* rhombohedral In4PSb3 [R3m], -4.5% biaxial strain in the (0001) plane, other dimensions held: DFT (LDA) density of states N(E) averaged over approximately E_F ± 0.2 eV 0.042 states/eV per atom, strain energy per atom 52.99 meV per atom, ⟨σ_∥⟩ (tension positive) -6.639 GPa
* trigonal BaSrPt2Ga2 [P-3m1]: DFT (LDA) (remark: doubtful: it relaxed to a cell whose proportions differ from the given one's by over 8%) density of states N(E) averaged over approximately E_F ± 0.2 eV 0.494 states/eV per atom
* rhombohedral CdAl4N4Te [R3m]: mBEEF density of states N(E) averaged over approximately E_F ± 0.2 eV 0.130 states/eV per atom
* trigonal NiRhAl2 [P3m1], on the lattice of NiCuAl2: HSE12+SOC density of states N(E) averaged over approximately E_F ± 0.2 eV 0.373 states/eV per atom, avg. Fermi velocity v_F 5.969 10⁵ m/s
* cubic MgTi3C [Pm-3m]: BLYP density of states N(E) averaged over approximately E_F ± 0.2 eV 0.624 states/eV per atom
* L10 NiFe: MS1 density of states N(E) averaged over approximately E_F ± 0.2 eV 0.602 states/eV per atom, avg. Fermi velocity v_F 5.103 10⁵ m/s, spin polarization near E_F -48.62 %, largest local magnetic moment (spin contribution) 2.794 Bohr magnetons; vs experiment: Fe0.5Ni0.5 (alloy, Fm-3m): ordered moment = 2.6 μB (for Fe, neutron diffraction and magnetometry)
* trigonal Rh3NiGa2 [P-3m1], +0.75% shear strain between [0001] and [11-20]: DFT (PBEsol) density of states N(E) averaged over approximately E_F ± 0.2 eV 0.935 states/eV per atom, largest local magnetic moment (spin contribution) 0.461 Bohr magnetons, strain energy per atom 0.153 meV per atom, shear stress τ 0.504 GPa
* trigonal MgYAu2Cd2 [P-3m1]: WC density of states N(E) averaged over approximately E_F ± 0.2 eV 0.487 states/eV per atom
* tetragonal TiMo3 [P4/mmm]: DFT (LDA) density of states N(E) averaged over approximately E_F ± 0.2 eV 0.748 states/eV per atom, avg. Fermi velocity v_F 5.900 10⁵ m/s
* MoRu2Si [P4/mmm]: DFT (LDA) density of states N(E) averaged over approximately E_F ± 0.2 eV 0.609 states/eV per atom, avg. Fermi velocity v_F 5.115 10⁵ m/s
* Al2In [Pmmn]: mBEEF density of states N(E) averaged over approximately E_F ± 0.2 eV 0.441 states/eV per atom
* hexagonal Ti2RhPtPb2 [P-6m2]: DFT (PBEsol) density of states N(E) averaged over approximately E_F ± 0.2 eV 0.760 states/eV per atom